Calculated properties

crystal	space group	method	result
ordered Hf₀.₅Ti₀.₅Rh₂Zn	P4/mmm	r²SCAN	CIE L* 71; a* value 16; b* value -7; C* (CIELAB color) 18
Ta₄Nb₂C₃As₃	C2/c	r²SCAN	formation energy -0.70 eV per atom
Cs₂MgGeTe₄	I4̄2m	r²SCAN+rVV10	V_zz(Te) 55.3 ×10²¹ V/m²; EFG asymmetry (Te) 0.29
RbTmSnI₆ (rubidium thulium tin iodide)	P312	r²SCAN+rVV10 shifted to the HSE06 gap	refractive index at 589 nm (E ⊥ c) 2.26; refractive index at 589 nm for light polarized along c 2.15
Ca₂Mn₂O₇ (calcium manganese oxide)	P1̄	r²SCAN+SOC	magnetic anisotropy constant K 0.071 MJ/m³; magnetic anisotropy energy (MAE) 0.031 meV per magnetic atom
FrBi2F7	Cmmm	r²SCAN	nearest-neighbour Bi–F distance 2.29 Å; nearest-neighbour Fr–F distance 3.20 Å
Cu5Au	Amm2	r²SCAN	shortest Cu–Cu distance 2.46 Å; nearest-neighbour Cu–Au distance 2.64 Å
Li4Y3ScS8	R-3m	r²SCAN	mean atoms-in-molecules (AIM) charge on Li 0.91 e; mean atoms-in-molecules (AIM) charge on Y 2.01 e; mean atoms-in-molecules (AIM) charge on Sc 1.90 e; mean atoms-in-molecules (AIM) charge on S -1.45 e